Calculated properties

- Mg8NiSn2 in Immm: DFT (r2SCAN) unscreened Drude plasma energy 4.14 eV, unscreened plasma energy (minimum over polarisation directions) 3.60 eV, lowest-energy plasmon 12.20 eV, plasmonic quality factor −ε1/ε2 at 633 nm 0.19, opaque-surface solar absorptance α_sol 34 %, visible light transmittance of a 10 nm film 10 %
- Sr₂Pt₄InSn₃ in P4̄m2: DFT (r2SCAN) unscreened Drude plasma energy 4.57 eV, unscreened plasma energy (minimum over polarisation directions) 3.36 eV, lowest-energy plasmon 12.13 eV, plasmonic quality factor −ε1/ε2 at 633 nm 0.36, opaque-surface solar absorptance α_sol 35 %, visible light transmittance of a 10 nm film 33 %